Calculated properties

* gas-phase dissociation BBr3(OMe2)⁺ → BBr3 + Me2O⁺: ωB97M-V//ωB97X-D3(BJ) (remark: not checked against measurements) reaction energy for dissociation at 0 K 1.32 eV
* CH3NH2/Mo(110): rev-vdW-DF2 ZPE change on adsorption 0.07 eV, net Bader charge of the adsorbate 0.04 e, ΔWF on adsorption, 1.12 nm² per adsorbate -0.79 eV, upper end of the adsorbate's harmonic vibrational spectrum 3384 cm-1